DFT results

PbZn3TeSSe2 [No. 8]; PBEsol; formation energy: -0.48 eV/atom